Computed values

Task: estimate the optB86b-vdW result for a slab model of the (0001) surface of AcAt3 (approx. thickness 12 Å, I instead of the outermost At).
Answer: E_vac − E_CBM 3.28 eV

Task: estimate the HSE result for BeCd2SeTe2 [Imm2, No. 44].
Answer: theoretical VBM–CBM gap 1.70 eV

Task: estimate the GGA-PBEsol result for the (010) surface of RhNbO4 [P2/c] (11.4 Å film).
Answer: theoretical VBM–CBM gap 0.61 eV

Q: What does GGA-PBEsol give for a neutral P vacancy in CsKCd2P2 [P-3m1] (24-atom cell, from the pure elements)?
A: The ΔE_f is 2.23 eV.

Q: What does GGA-PBEsol give for a Ta-on-Ti substitution in D019 Ti3In [P6_3/mmc, No. 194] (substituted fraction x = 1/18)?
A: The energy of substitution is 0.29 eV.

Task: estimate the GGA-PBEsol result for the (001) surface of Li2O [P4_2/mnm, No. 136] (9.2 Å thick).
Answer: specific surface energy 1.22 J m-2

Q: What does PBEsol+DMFT give for a neutral Ca monovacancy in CaYNi2As2 [P-3m1, No. 164] (supercell size: 24 atoms)?
A: The largest local d moment surviving at long times in the paramagnet is 0.135 Bohr magnetons and the maximum instantaneous local moment of a d shell is 0.976 Bohr magnetons.

Task: estimate the revTPSS result for CaMg2S3 [P-3m1].
Answer: direction-averaged hole mass m_h (harmonic mean) 0.531 m_e

Task: estimate the DFT-LDA result for neutral antisite Ta on the Mo sublattice in VMo2TaS8 [P-6m2, No. 187] (supercell size: 36 atoms).
Answer: electronic density of states near the Fermi level (within about 0.4 eV) 0.436 states/eV per atom, spin polarization P close to the Fermi level -5.96 %, total magnetization of the cell 2.139 Bohr magnetons and largest on-site spin moment 0.650 Bohr magnetons

Task: estimate the HISS result for a slab model of the (010) surface of Pt5In (around 8 Å thick, {110} surface in the parent cubic setting, substitutional Au on the outermost Pt sites).
Answer: electronic density of states near the Fermi level (within about 0.2 eV) 0.433 states/eV per atom

Q: What does PET-MAD-S 1.6 (machine-learned potential) give for YSc2Al3N6 [P2/m]?
A: The E_form is -1.54 eV atom⁻¹.

Task: estimate the HISS result for the (110) surface of ScHfP2 [I4_1/amd, No. 141] (5.5 Å thick).
Answer: work function φ 3.97 eV

Q: What does r2SCAN+SOC give for a neutral Y monovacancy in YRhPtSi2 [P4/nmm, No. 129] (40-atom supercell, elemental reference states)?
A: The ΔE_f is 4.41 eV.

Q: What does GGA-PBEsol give for a Rh-on-Pt substitution in Cu3Au-type PtCu3 (substituted fraction x = 1/8)?
A: The electronic density of states near the Fermi level (within about 0.4 eV) is 0.572 states/eV per atom.

Task: estimate the r²SCAN result for a neutral N vacancy (next to 3 Hf and 3 Ti) in Hf2Ti2N3 [P-1] (35-atom cell, from the pure elements).
Answer: ΔE_f 3.94 eV

Task: estimate the HISS result for the (10-10) surface of Mg3Ir2RhIn3 [P-62m, No. 189] (19.9 Å thick) (remark: doubtful: it includes the strain energy of another functional's geometry).
Answer: specific surface energy 1.43 J m-2